According to DFT-r2SCAN, Sc2Mn2Co3Ni (P-4m2) has a density ρ of 6.67 g/cm^3, an E_coh of 4.44 eV/atom and a DOS at the Fermi level of 0.34 per eV per atom. At the DFT-r2SCAN level, YGd₂H₄ (R-3m, No. 166) shows a density ρ of 6.17 g/cm^3, an energy above the convex hull of competing phases of 35 meV per atom, an E_coh of 3.70 eV/atom and a DOS at the Fermi level of 0.30 per eV per atom. At the DFT-r2SCAN level, ZrSCl (Pmmn, No. 59) shows a density ρ of 3.76 g/cm^3, an energy above the convex hull of competing phases of 4 meV per atom, an E_coh of 5.27 eV/atom and a DOS at the Fermi level of 0.39 per eV per atom. According to DFT-r2SCAN, InIrPa (Pnma, No. 62) (ISPIN = 1) has a density ρ of 13.86 g/cm^3, an E_coh of 5.97 eV/atom and a DOS at the Fermi level of 1.198 per eV per atom. At the DFT-r2SCAN level, Sn₄SrK₂ (I4/mcm, No. 140) shows a density ρ of 4.00 g/cm^3, an energy above the convex hull of competing phases of 68 meV per atom, an E_coh of 2.77 eV/atom and a DOS at the Fermi level of 0.11 per eV per atom. According to DFT-r2SCAN, CdMgBaAs₂ (I-4m2, No. 119) has a density ρ of 5.37 g/cm^3, an energy above the convex hull of competing phases of 40 meV per atom and an E_coh of 3.05 eV/atom. At the DFT-r2SCAN level, Li₂Cl₃ (C2/m, No. 12) shows a density ρ of 2.09 g/cm^3, an energy above the convex hull of competing phases of 20 meV per atom and an E_coh of 3.07 eV/atom. At the r2SCAN+rVV10 level, orthorhombic CsPbCl3 (Pnma) shows a density ρ of 4.29 g/cm^3, an energy above the convex hull of competing phases of 10 meV per atom and an E_coh of 3.39 eV/atom. Measurements on it find a density of 4.24 g/cm³ (orthorhombic, 298 K).